Simulation summary

When the dissociation of Rh(hfac)(CO)* into Rh(CO)* and hfac* on Rh(100) (hfac: hexafluoroacetylacetonate) is calculated with optB88-vdW//rev-vdW-DF2 (remark: this method puts whole depositions too far uphill), the reaction energy (each species adsorbed separately) is 0.35 eV.
When the reaction Si-CH3 + H2S → Si-SH + CH4 of one molecule with one Si-CH3 bond in carbon-doped oxide (SiCOH) with one CH3 for every three Si (amorphous Si30C10O55H30 model) (lowest found in a search over such bonds) is calculated with r²SCAN on r²SCAN+rVV10 geometries (remark: the same calculation in r2SCAN+rVV10 missed its lab check on reaction energies; the glass is a bond-switching model), the reaction energy (from the free gas and the empty glass, with the by-product removed to the gas, negative if favourable) is -0.64 eV.